We ran HSE06 hybrid DFT on a regular Si-Si bond with added 2 H near the interface of nitrided SiO2 on Si(001) (located in Si, interface 1 at a distance of 1.2 Å) (remark: one site in one model; not checked against measurements) and found that its E_B (positive = exothermic binding) from 2 atomic H, same charge 0 on both sides of the reaction is 4.72 eV, its binding energy (positive if bound) relative to 2 free H atoms (Fermi level at the VBM of Si) is 4.72 eV, its binding energy (positive if bound) relative to 2 free H atoms (Fermi level at mid-gap of Si) is 4.72 eV and its binding energy (positive if bound) relative to 2 free H atoms (Fermi level at the CBM of Si) is 4.72 eV.
We ran r2SCAN meta-GGA on missing O atom with 2 H atoms added, near the boundary of amorphous SiO2 on amorphous InGaZnO4 (1.6 Å from interface 1 on the amorphous SiO2 side) (remark: one site in one model; the passivant doesn't stay bonded at the defect; includes a wider rearrangement of the stack; its depth differs with its charge; not checked against measurements) and found that its E_b relative to 2 free H atoms (positive if bound), E_F at the VBM of a-InGaZnO4 is 8.68 eV and its E_bind(2 H) referenced to free atoms, positive for binding, at E_F = midgap of a-InGaZnO4 is 7.17 eV.